DFT results

r²SCAN+rVV10 predicts that an F atom (bonded to Si of the surface) of reacted HF (split into F (on Si) and H (on N)) on bare β-Si3N4 (0001) surface (coverage = 0.67/nm2) (remark: the surface is metastable, as it has a lower form; other products may be lower) has a F–Si bond length to the surface of 1.57 Å and a height above the topmost non-hydrogen atom of the adsorbate-free surface of 1.1 Å.
RPBE-D3//r²SCAN+rVV10 gives InMe3 adsorbed on a free monolayer of WSe2 (coverage 0.66 per nm², intact) (remark: not checked against measurements) an energy of adsorption, negative when adsorption is favorable of -0.65 eV.
DD-r²SCAN gives Nb on Hf's site in monoclinic HfO2 [P21/c] (net spin 1 μB at charge 0 and 2 μB at charge -1) (remark: such values missed their lab check) a Franck–Condon relaxation energy in charge state 0 after a vertical transition from charge state -1 of 0.96 eV, a Huang–Rhys factor in charge state 0, starting from the geometry of charge state -1 of 17, an effective vibrational energy ħΩ of the charge 0 state along the 0/-1 configuration coordinate of 52 meV, a Franck–Condon relaxation energy in charge state -1 after a vertical transition from charge state 0 of 0.96 eV, a Huang–Rhys factor in charge state -1, starting from the geometry of charge state 0 of 17 and an effective vibrational energy ħΩ of the charge -1 state along the 0/-1 configuration coordinate of 50 meV.
HSE06 on r²SCAN geometries predicts that an In atom (neighbours O at 2.13, 2.14, 2.14, 2.21, 2.21 and 2.51 Å; nearest metal Zn at 3.14 Å; 4.32 Å from the defect) at interstitial H (charge 0; as H on metal; nearest metals Zn at 1.7 Å, Zn at 1.8 Å, Zn at 2.9 Å, In at 3.1 Å and Zn at 3.2 Å) in amorphous InZnO_x (In/Zn = 1/2) (remark: a learned potential made the glass; this method's Ga and In couplings were 30 to 70% too small in two measured radicals; the isotropic part lacks core polarization; this form is never the stable one in HSE06) has a ¹¹⁵In isotropic hyperfine coupling constant of -39.9 MHz, a ¹¹⁵In A-tensor principal value (smallest by absolute value) of -39.3 MHz, a ¹¹⁵In hyperfine coupling tensor principal component (intermediate in magnitude) of -40.0 MHz and a principal value of A(¹¹⁵In) with the largest magnitude of -40.4 MHz.
RPBE gives a vacancy on the bcc Mo(110) surface (unreconstructed) (remark: not checked against measurements) an energy of formation relative to the bulk of 1.35 eV.
r²SCAN+rVV10//rev-vdW-DF2 predicts that CHNH2_ads → CNH2_ads + H_ads on silicon-terminated TiSi2(111) with the C54 structure (remark: not checked against measurements) has an energy change of the surface reaction, each species adsorbed on its own of 0.37 eV.
r²SCAN+rVV10 predicts that rs-MgO (16-f.u. supercell, 1 Mg replaced with Be) ((001) film, -1% epitaxial strain, Cm phase) (remark: not checked against measurements) has a computed energy gap of 5.73 eV.
DD-r²SCAN gives a native O interstitial in monoclinic ZrO2 (energetically preferred configuration in each charge state) (remark: not checked against measurements) a relaxation volume for q = -2, EF at the VBM of 3.2 Å3, a ΔV_rel (q = -2, EF = EC) of 2.6 Å3, a slope of defect formation energy vs. (001) biaxial tensile strain, charge state -2, Fermi level at VBM of 28 meV/% and a strain derivative of the defect formation energy under uniaxial tension along [100], charge state -2, Fermi level at the VBM of -13 meV/%.
scalar-relativistic ωB97M-V gives an isolated pair of neutral Na and Bi atoms (lowest electronic state found, relative to the separate atoms) (remark: not checked against measurements) a potential energy of interaction with the atoms 0.25 Å apart of 8712.6 eV, a potential energy of interaction with the atoms 0.3 Å apart of 5612.0 eV, a potential energy of interaction with the atoms 0.35 Å apart of 3797.9 eV, a potential energy of interaction with the atoms 0.4 Å apart of 2665.9 eV, a potential energy of interaction with the atoms 0.45 Å apart of 1914.6 eV and a potential energy of interaction with the atoms 0.5 Å apart of 1398.1 eV.
HSE06 (relaxed in HSE06) predicts that F on O's site in amorphous InGaZnO4 (cooled at 3 K/ps) (at an O site originally bonded to Zn at 1.97 Å, In at 2.10 Å, In at 2.27 Å, In at 2.45 Å, Fermi level at the conduction band minimum, against ½F2 and ½O2) (remark: a learned potential made the glass; not checked against measurements; one site in one model) has a formation energy of the defect in the +1 charge state of -1.25 eV.
r2SCAN predicts that an O atom (bonded to 1 In and 2 Ga; 3.33 Å from the defect) at an O vacancy (charge 0; the missing O was bonded to 2 In, 1 Ga and 1 Zn; nearest metals In at 1.4 Å, Ga at 1.6 Å, In at 2.5 Å, Zn at 2.6 Å and Ga at 3.7 Å) in a-InGaZnO (In:Ga:Zn = 1:3:2) (remark: not checked against measurements; a learned potential made the glass; with the core hole its sign may differ) has an initial-state O 1s core-level binding energy shift relative to the O average in the defect-free film of -0.24 eV and an initial-state ΔBE(O 1s) vs. the same atom without the defect of 0.09 eV.
r²SCAN+rVV10 gives a free-standing Hf0.5Zr0.5O2 slab (parent phase: monoclinic P21/c, orientation: (100), cation layers: 6) (layer-by-layer Hf/Zr alternation, 1 O-to-NH substitution(s) per surface in a 27 Å² cell) (remark: not checked against measurements) a vertical distance from cation layer 1 to cation layer 2, counted from the surface and averaged over the upper and lower faces of 2.131 Å, a vertical distance from cation layer 2 to cation layer 3, counted from the surface and averaged over the upper and lower faces of 2.784 Å and a vertical distance from cation layer 3 to cation layer 4, counted from the surface and averaged over the upper and lower faces of 2.246 Å.
LAK on r²SCAN geometries gives an In atom (neighbours O at 2.03, 2.05, 2.15, 2.20 and 2.22 Å; nearest metal In at 3.12 Å; 2.31 Å from the defect) at an O vacancy (charge +2; the missing O was bonded to 4 In; nearest metals In at 1.9 Å, In at 2.3 Å, In at 2.6 Å, In at 2.8 Å and In at 3.0 Å) in non-crystalline In2O3 (remark: such values missed their lab check, which had only other elements; a learned potential made the glass) a ¹¹⁵In C_Q of 231 MHz and an EFG asymmetry parameter η of 0.87.
r²SCAN+rVV10 gives an anatase TiO2/SiO2 (100) superlattice (1 and 1 cation planes in turn, stress-free, space group P21/m, the ideal anatase cell's axes) (remark: not checked against measurements) a unit cell parameter a of 3.592 Å, a length of lattice vector b of 3.519 Å, a cell length c of 9.322 Å, a formula-unit volume of 29.36 Å3 and a maximum lattice angle deviation from 90° of 4.4 deg.
RPBE ΔSCF on r²SCAN+rVV10 geometries gives a C atom (in C4F5; bonded to 2 F and C, and to Ru of the surface) of reacted hexafluorobutadiene (split into F (on Ru) and C4F5 (on O and Ru)) on 0.25 ML O(hcp)/Ru(0001)-(2×2) (coverage = 0.99/nm2) (remark: not checked against measurements; other products may be lower) a C 1s core-level shift relative to C bonded to 2 F and one C in gas-phase C4F6 after adding the work function of the adsorbate-free surface of -3.63 eV.
RPBE predicts that InP [F-43m] (pure shear stress on the (001) plane in the [100] direction) has a Cauchy shear stress at 21% shear strain of 7.82 GPa, a Cauchy shear stress at 24.5% shear strain of 8.76 GPa, a Cauchy shear stress at 28% shear strain of 9.43 GPa and a Cauchy shear stress at 31.5% shear strain of 9.14 GPa.
PBE0-D3(BJ)//ωB97X-D3(BJ) gives the gas-phase oxidative addition of NH3 to Co(CO)2(NO) to form CoH(NH2)(CO)2(NO) (remark: the same calculation in ωB97M-V missed its lab check on activation energies; spin-contaminated) an activation enthalpy at 298 K relative to the separated reactants on the singlet surface of 139.1 kJ mol⁻¹.
r²SCAN on r²SCAN+rVV10 geometries gives an S atom (bonded to 3 W of the surface) of reacted thiophene (split into C4H4 (on W) and S (on W)) on W(110) (clean surface) (coverage = 0.88/nm2) (remark: other products may be lower) a Bader effective charge of sulfur in the ground state of -0.85 e, a QTAIM charge of S in the presence of the core hole, including the hole's charge of -0.65 e and a Bader electrons gained by the adsorbate upon core-hole creation (overestimates the charge transfer) of 0.83.
B2GP-PLYP-D3(BJ)//ωB97X-D3(BJ) gives the electron-impact fragmentation of GaH3(CO) gas into the cation GaH2(CO)⁺ and the atomic anion H⁻ (remark: not checked against measurements) a thermochemical onset at 0 K of 9.34 eV.
r²SCAN+rVV10 predicts that the (010) 180° DW in polar Pca21-phase Hf0.5Zr0.5O2 (with the tetragonal pattern reversed and the polar layers in register, which is locally Pbca, cations ordered in planes that alternate along b) has an avg. Hf bond length, mid-domain of 2.144 Å, an avg. Zr bond length, mid-domain of 2.160 Å, a mean Hf bond length at the domain wall of 2.142 Å, a mean Zr bond length at the domain wall of 2.158 Å, a mean bond length of Zr at the moving wall's transition state of 2.159 Å and a mean bond length of Hf at the moving wall's transition state of 2.223 Å.
rev-vdW-DF2 gives SiH2I/Mo3Si(110) (Si-terminated) (remark: some starts fell apart, so it may be short-lived) an adsorbate net charge from Bader charge analysis of -0.22 e, a change in work function due to adsorption of one adsorbate per 1.35 nm² of 0.13 eV and a highest unscaled harmonic adsorbate frequency ω_max of 2088 cm^-1.
RPBE at r²SCAN's lattice predicts that a Si antisite on the C site paired with a vanadium dopant on a Si site in 4H-SiC (polytype 4H, total charge Q = +2, local symmetry Cs) has a d_min(Si–C) at the defect of 1.770 Å.
HSE06 gives an N atom (bonded to 3 Si at 1.75 to 1.83 Å; 5.5 Å into the amorphous Si3N4 from the interface) in a stack of Si3N4 on Si(111) (remark: one small model of the interface) an IAO atomic charge of nitrogen in the electronic ground state of -1.08 e.
transition-state theory on rev-vdW-DF2//r²SCAN+rVV10 (no better than guessing on published processes) gives the initial uptake of HfCl4 after the inhibitor ethanol (100 Pa; a full layer wherever it stays) on clean TiN(100) vs. a-SiO2 with 4.1 OH/nm² (precursor partial pressure 10 Pa) (remark: this method missed its lab check on sticking probabilities; first steps on ideal surfaces, not a film's selectivity; one patch of a glass that a learned potential made; the slab has a lower form; this approach missed its lab check on selectivity; uptake on TiN(100) is rough) a log₁₀ of the uptake-rate ratio of TiN(100) to SiO2 at 150 °C of -18.8, a log₁₀ of the uptake-rate ratio of TiN(100) to SiO2 at 250 °C of -15.6 and a log₁₀ of the uptake-rate ratio of TiN(100) to SiO2 at 350 °C of -13.7.
ωB97M-V/SMD//B3LYP-D4 predicts that the transition state in the aqueous cleavage of the As-O bond of As(OH)2-OAs(OH)2 (a cluster model of the native oxide of a III-V compound of As) by H3PO4 (3 further explicit waters, etchant at 1 mol/L, direct path with no adduct; at this point: As-O forms and As-O breaks) has a Wiberg bond index of the As–O bond to the leaving group of 0.39, a q_IAO(central As) of 1.38 e, a partial charge on the leaving oxygen from intrinsic atomic orbital analysis of -0.77 e and a Wiberg bond order (WBO) of the forming arsenic–oxygen bond of 0.26.
scalar-relativistic r²SCAN predicts that a free pair of neutral hydrogen and manganese atoms (lowest state identified, negative values mean the manganese end is negative) has a dipole moment with the atoms 0.05 Å apart of 0.33 D, a dipole moment with the atoms 0.07 Å apart of 0.45 D, a dipole moment with the atoms 0.1 Å apart of 0.51 D, a dipole moment with the atoms 0.125 Å apart of 0.54 D, a dipole moment with the atoms 0.15 Å apart of 0.58 D and a dipole moment with the atoms 0.2 Å apart of 0.67 D.
RPBE//r²SCAN+rVV10 gives the etch step H(g) → H (on its neighbour Si), with the surface's Ge-Si parted (the first reaction of H• near the Ge-Si dimer bond of (*Si)2(*SiH)GeH) on Si0.5Ge0.5(100)-(2×1) with its dimer atoms each bearing one H (Si site, starting bonds (Å): H 1.49, Ge 2.38, Ge 2.39, Ge 2.44, cell 1.22 nm²) (remark: not checked against measurements; one random arrangement of the alloy) an energy of reaction, separated reactants to product of -1.15 eV.
r²SCAN+rVV10 gives the reaction O-H* + SiMe3(NMe2) → O-SiMe3* + HNMe2 (first ligand exchange) on Si(100)-(2×1):OH,H with one OH and one H per dimer and the OH groups aligned along one side of the row (A = 1.18 nm² per surface cell) (remark: this method missed its lab check on barriers) an Ea from the adsorbed state of 0.54 eV, an apparent barrier referenced to separated reactants of -0.28 eV, a barrier for the back reaction of the adsorbed products of 0.99 eV and an Ea,overall incl. desorption (largest energy increase from any state to a later one) of 0.54 eV.
r²SCAN+rVV10 gives the band of the antisymmetric Si-C stretch of CH3 bonded to Si (mixed with the rock of CH3 bonded to Si; symmetric Si-N stretch of NH bonded to two Si; the higher in wavenumber of 2 such; one mode per cell) at the reacting site after the step N-H* + SiMe3(NMe2) → N-SiMe3* + HNMe2 on alpha-cristobalite SiO2 (101) surface carrying 4.9 × 10¹⁴ NH2/cm² (in-plane cell area of 1.6 nm²) (remark: one of several forms of this termination; the product may have lower forms) a ⟨d⟩ of the stretching bonds of 1.869 Å, a Cartesian spring constant between the bonded atoms along the internuclear axis of 14.8 eV/Å² and a participation of the named motion in the band of 27 %.
PBEsol + dilute-defect thermodynamics gives PdAl [P213] (0.2 at.% excess Pd) (remark: the same calculation in r2SCAN missed its lab check on diffusion in compounds) an Ea,eff(V_Al, 300 °C), formation plus migration of 2.18 eV, an Ea,eff(V_Pd, 300 °C), formation plus migration of 4.48 eV, an effective activation energy for diffusion via the Al antisite-vacancy pair at 300 °C (formation + migration) of 7.70 eV, an effective activation energy for diffusion via the Pd antisite-vacancy pair at 300 °C (formation + migration) of 2.06 eV, an effective activation energy for divacancy-mediated diffusion at 300 °C (formation + migration) of 4.17 eV and an Ea = E_f + Em for diffusion by the Al interstitial mechanism at 300 °C, effective value of 4.75 eV.
r²SCAN-D4//ωB97X-D3(BJ) predicts that the gas-phase dissociative ionization e⁻ + In(allyl)Me2 → In(allyl)Me⁺ + CH3 + 2 e⁻ (remark: not checked against measurements) has a thermochemical onset at 0 K of 8.35 eV.
PBE0-D3(BJ)//ωB97X-D3(BJ) predicts that gas-phase ZrH2Cl2 fragmenting into ZrH2Cl and atomic chlorine (remark: not checked against measurements; a structure keeps a stray imaginary mode) has a dissociation energy at 0 K of 5.17 eV.